## Nb4AlC2P (P-6m2, hexagonal), (11-20) surface, 6.4 Å thin film
DFT-LDA results
density of states within about 0.2 eV of the Fermi level: 0.692 states/eV per atom

## Y3Co2, (0001) film, about 12 Å thick, with La for the outermost Y
DFT (PBEsol) results
mean distance to the nearest neighbour: 2.783 Å
height between the outermost atoms: 9.834 Å
distance from a replaced site to the nearest atom of the rest of the film: 2.865 Å

## Ba3Sr2SnS6 (C2, monoclinic)
HSE06 hybrid DFT results
computed band gap: 2.6 eV

## Mg3Nb6O11 (P-3m1), P substituting for O (next to 1 Mg and 3 Nb), 1 in 22
PBEsol+DMFT results
largest lasting moment of a d shell in the paramagnet: 0.085 μB
largest instantaneous moment of a d shell: 1.548 μB

## Ba2SrSeO6 (Fm-3m), (110) surface, 5.9 Å film
mBEEF results
computed smallest direct gap: 1.918 eV

## MgCd2ZnO4 (Cm, monoclinic), neutral Cd vacancy (V(Cd)) (site 4 of 4), pure-element reservoirs, 32-atom supercell
DFT (PBEsol) results
formation energy: 4.9 eV

## Cu3Nb2O8 (P-1), N substituting for O (site 4 of 4), 1 in 16
r²SCAN+rVV10 results
remark: not the ground state
net spin moment of the cell: 5 μB
largest spin moment on one atom: 0.681 μB

## LaIrGe (P63/mmc, hexagonal), (11-20) surface, 4.3 Å thin film
HISS results
remark: doubtful
work function: 3.3 eV